First-principles data

3C-SiC [F-43m], Mn on Si's site, neutral, 3 unpaired electrons
functional: HSE06 (partly with r²SCAN force constants) + T-matrix and Boltzmann transport
remark: the same calculation in r2SCAN missed its lab check; leaves out scattering by the defect's spin or reorientation; rough, as its electronic state depends on the k-points; rough, as a distortion around the defect is nearly unstable
lattice thermal conductivity at room temperature for a defect concentration of 1 × 10¹⁷ cm⁻³: 498 W/mK
lattice component of the thermal conductivity at room temperature with 1 × 10¹⁸ defects per cm³: 419 W/mK
300 K lattice thermal conductivity at a defect density of 1E19 cm-3: 256 W/mK
phonon thermal conductivity at room temperature and a defect density of 1 × 10²⁰ cm⁻³: 85.1 W/mK
lattice thermal conductivity at room temperature for a defect concentration of 1 × 10²¹ cm⁻³: 15.2 W/mK